At the HSE06 hybrid DFT level, carbon on the gallium site near the interface of Al2O3 on cation-terminated In0.5Ga0.5As(001) (2.9 Å into the In0.5Ga0.5As from interface 1, the upper cation-terminated (001) face of In0.5Ga0.5As against Al2O3) (remark: one site in one model; one charge is only metastable; includes a wider rearrangement of the stack; the defect moves or rebonds away from this site; this method missed its lab check) shows a transition level above valence band of In0.5Ga0.5As (+2/+1) of -0.27 eV, a transition level above valence band of In0.5Ga0.5As (+1/0) of 0.91 eV, a transition level above valence band of In0.5Ga0.5As (+1/-1) of 0.90 eV and a transition level above valence band of In0.5Ga0.5As (0/-1) of 0.89 eV. According to TASK, near-interface Ga vacancy in a pseudomorphic In0.5Ga0.5As/InP(001) heterostructure (5.2 Å into the In0.5Ga0.5As from interface 1, at a site bonded to 4 As) (remark: one site in one model; one charge is only metastable; the defect moves or rebonds away from this site; the same calculation in HSE06 missed its lab check) has a transition level above valence band of In0.5Ga0.5As (+3/+2) of -0.06 eV.